Computed values

## rhombohedral K3LiFeH6 [No. 167]
r2SCAN+rVV10 results
shear modulus G: 21 GPa
Young's modulus (Y): 51 GPa

## WMo2Se2S4 [R3m], (11-20) surface
r2SCAN+rVV10 results
surface energy: 2.01 J/m2